First-principles data

Task: estimate the r2SCAN result for an O atom (bonded to 1 In and 3 Zn; 2.83 Å from the defect) at an O vacancy holding two H (charge +2; as one H on metal and a hydroxyl; the missing O was bonded to 3 In; nearest metals In at 2.0 Å, In at 2.1 Å, In at 2.3 Å, Zn at 3.1 Å and In at 3.2 Å) in a-InGaZnO4 (remark: such values missed their lab check; a learned potential made the glass).
Answer: oxygen-17 quadrupolar coupling C_Q -1.25 MHz and electric field gradient asymmetry parameter 0.53